First-principles data

1. Lu2TaNbO8 in Immm, -1.2% [001] uniaxial strain: DFT-r2SCAN direction-averaged hole mass mh (harmonic mean) 2.331 m₀, strain-induced change in total energy 2.297 meV per atom, uniaxial stress (tension positive) -4.069 GPa
2. Pb2AlTaO6 in P4/mmm: DFT-PBEsol (remark: doubtful: the differences between the cells may be largely numerical noise or rounding) direction-averaged hole mass mh (harmonic mean) 0.457 m₀